alpha-quartz SiO2 (P3221), Mg on Si's site next to interstitial Li, net spin 2 μB at charge +1 and 1 μB at charge 0 by HISS (remark: the spin is unsure; such values missed their lab check) -> vertical emission energy if radiative (electron capture at charge +1) 5.60 eV, vertical photoionization energy (electron release from charge 0) 8.64 eV, vertical emission energy if radiative (hole capture at charge 0) 0.34 eV, vertical photoionization energy (hole release from charge +1) 3.38 eV
4H-SiC (P63mc), S on C's site next to a vacancy of C, on the hexagonal site of C and the hexagonal site of C, net spin 1 μB at charge +1 and 0 μB at charge 0 by DD-r2SCAN (remark: such values missed their lab check) -> vertical emission energy if radiative (electron capture at charge +1) 1.09 eV, vertical photoionization energy (electron release from charge 0) 2.23 eV, vertical emission energy if radiative (hole capture at charge 0) 1.27 eV, vertical photoionization energy (hole release from charge +1) 2.41 eV